Computed values

Calculations on Al<sub>7</sub>As<sub>7</sub>InSb (No. 8) with PET-OMat-S (machine-learned potential) (remark: without LO-TO splitting) yield a highest zone-center phonon frequency of 366 cm-1. Calculations on Al<sub>5</sub>Co<sub>2</sub>Ni (No. 107) with HSE06 hybrid DFT yield a calculated band gap of 0.00 eV. With DFT-LDA, we obtain for Ruddlesden-Popper barium orthostannate (No. 139) ([110] axis strained uniaxially by +1%) a mean electron effective mass of 0.38 m_e. With GGA-PBEsol, we obtain for BeCd<sub>5</sub>Te<sub>6</sub> (No. 156) ((11-20)-plane biaxial strain: -1.2%) a mean electron effective mass of 0.09 m_e. Calculations on Cd6TiO8 (Fm-3m) with r2SCAN meta-GGA yield a formation energy of -1.65 eV/atom. Calculations on BiGaPt<sub>2</sub>Zr<sub>2</sub> (No. 122) ((110)-plane biaxial strain: +1%) with GGA-PBEsol yield a volume of 21.2 Å³/atom. Calculations on Hf<sub>4</sub>TiV (No. 38) with GGA-PBEsol yield a net magnetic moment of 0.31 μB/atom. With HSE06 hybrid DFT, we obtain for AlTa<sub>4</sub>W<sub>5</sub> (No. 123) a volume of 16.5 Å³/atom.